Computed values

With r²SCAN+U, we obtain for trivanadium pentoxide in P2/c, #13 a surface oxygen vacancy formation energy of 3.36 eV.
With r²SCAN+rVV10, we obtain for Hf3TiO8 in I-42m, #121 a formation enthalpy of -3.7 eV per atom.
With r2SCAN, we obtain for Pd2PtBi(101) in Pmma, #51 a surface energy σ of 1.0 J/m².
Calculations on Zn2FeTi2AsP6O24 in R3, #146 with r²SCAN+U (remark: the magnetic order is undecided) yield a net spin moment of 0.1 μB per atom.
Calculations on a neutral vacancy on the Y sublattice (V_Y) in Y3Ir7B2 in R-3m, #166 with r2SCAN yield a change in net magnetic moment per vacancy of 0.00 μ_B.
With GW (G₀W₀@HSE06), we obtain for inverse perovskite Ca3SnO (start: HSE06) a calculated energy gap of 0.7 eV.
With DD-RSH-CAM with spin-orbit coupling, we obtain for CdGaSbTe in Pmn2_1, #31 a calculated smallest vertical gap relative to the band gap Eg, both from DD-RSH-CAM of 0.00 eV.
Calculations on Cu7Ag in Fm-3m, #225 with r2SCAN yield a G of 45 GPa and a Young's modulus of 122 GPa.
Calculations on strontium pyrotantalate in Cmcm, #63 with the study of doping limits (r²SCAN, against HSE06's band edges) yield an n-type doping limit below the CBM of -0.16 eV and an E_pin(p-type) − E_VBM of 1.61 eV.
With HSE06, we obtain for TaV15Si8O56 in R3, #146 a calculated energy gap of 3.9 eV.
Calculations on YAsO3(11-2) in P2_1/m, #11 with r2SCAN yield a surface energy σ of 0.5 J/m².
With r²SCAN+rVV10, we obtain for Pb3Sb2Te2S4 in R-3m a V/N of 28 Å³/atom.
Calculations on Sc5Co in C2/m with r2SCAN yield a V/N of 22 Å³/atom.
Calculations on Zr6CuO in P-1 with r²SCAN+rVV10 yield a formation enthalpy of -0.7 eV per atom.
Calculations on AgZn2GaSe4(102) in I-42m, #121 with r2SCAN yield a surface energy σ of 0.4 J/m².
Calculations on Cu3PSe3S in Cm with r²SCAN+rVV10 yield a formation enthalpy of -0.2 eV per atom.